Computed values

According to MACE-MPA-0 (machine-learned potential), the (010) surface plane of Ge2Sb2Te5 (Cm) (12.0 Å thin film) has a surface energy of 0.1 J/m². According to PET-OMat-S (machine-learned potential), the (11-20) surface plane of GaAl4As3Sb2 (R3m) (8.4 Å thin film) has a surface energy of 0.5 J/m². At the GGA-PBE level, the (100) surface of MnFeCo (Fmm2) (5.5 Å film) shows a surface energy of 2.6 J/m². According to MACE-MPA-0 (machine-learned potential), the (010) surface plane of HfTiO4 (P2_1/m) (3.6 Å thin film) (remark: doubtful: the cells may differ in a second way, such as a distortion that only some of them made, so their differences needn't come from the stated change) has a surface energy of 0.4 J/m². According to DFT-LDA, the (010) surface of MgZnO2 (Cm) (6.5 Å film) has a surface energy of 1.6 J/m². According to PET-OMat-S (machine-learned potential), the (11-20) surface plane of KO3Br (R3m) (14.8 Å thin film) has a surface energy of 0.1 J/m². According to GGA-PBEsol, the (11-20) surface plane of RhCo (P-6m2) (6.5 Å thin film) has a surface energy of 2.7 J/m². According to WC, the (001) surface plane of Ba2SnO4 (I4/mmm) (6.7 Å thin film) has a surface energy of 0.6 J/m². According to GGA-PBEsol, the (001) surface plane of Ta2NbSi6 (C222) (13.1 Å thin film) has a surface energy of 2.6 J/m². At the PET-OMat-S (machine-learned potential) level, the (11-20) surface plane of Zn3SSeTe (P3m1) (6.1 Å thin film) shows a surface energy of 0.3 J/m². According to PET-OMat-S (machine-learned potential), the (11-20) surface of 2H-LiNbS2 (P63/mmc) (8.4 Å film) has a surface energy of 1.3 J/m². According to PET-OMAD-S (machine-learned potential), the (11-20) surface plane of YAlO3 (R-3c) (7.9 Å thin film) has a surface energy of 1.4 J/m². According to PET-MAD-S 1.6 (machine-learned potential), the (11-20) surface plane of GaAlN2 (P3m1) (7.8 Å thin film) has a surface energy of 2.2 J/m². According to PET-OMat-S+D3(BJ) (machine-learned potential), the (100) surface plane of Ga3PAsSb (Imm2) (4.0 Å thin film) has a surface energy of 0.7 J/m². At the RPBE level, the (0001) surface plane of ScInO3 (R-3) (9.5 Å thin film) (remark: doubtful: it includes the strain energy of another functional's geometry) shows a surface energy of 1.1 J/m². According to GGA-PBE, the (11-20) surface plane of Sn2GeSeTe2 (P3m1) (4.3 Å thin film) has a surface energy of 0.2 J/m².